Computed values

Formula & Symmetry & Functional & Result \\
\hline
Pd₂HfO₅ & Pm, No. 6 & r²SCAN & mass density 8.27 g/cm^3; E_compound − E_competing phases 66 meV per atom; cohesive energy (E_coh) 5.27 eV/atom; DOS at EF 0.10 per eV per atom \\
SnGeO4 & Cmmm & r2SCAN+rVV10 & mass density 6.62 g/cm^3; E_compound − E_competing phases 35 meV per atom; cohesive energy (E_coh) 5.05 eV/atom \\
Zn₄In₂AsPTe₄ & Pmm2, No. 25 & r2SCAN+rVV10 & mass density 5.54 g/cm^3; E_compound − E_competing phases 12 meV per atom; cohesive energy (E_coh) 2.85 eV/atom \\
CoSbO₂(PO₄) & P1̄, No. 2 & r2SCAN+U+rVV10 & mass density 5.07 g/cm^3; E_compound − E_competing phases 56 meV per atom \\
Ag₂TeO₂ & R3̄m, No. 166 & r2SCAN+rVV10 & mass density 6.51 g/cm^3; E_compound − E_competing phases 152 meV per atom; cohesive energy (E_coh) 3.43 eV/atom \\
MnNi3 & I4/mmm & r²SCAN & mass density 8.56 g/cm^3; E_compound − E_competing phases 70 meV per atom; cohesive energy (E_coh) 4.41 eV/atom; DOS at EF 0.89 per eV per atom \\
Cu₂SiO₄ & P4₂/nnm, No. 134 & r2SCAN+U & mass density 4.69 g/cm^3; E_compound − E_competing phases 102 meV per atom \\
Hg2MnF6 & P-1 & r2SCAN+U+rVV10 & mass density 7.41 g/cm^3; E_compound − E_competing phases 27 meV per atom \\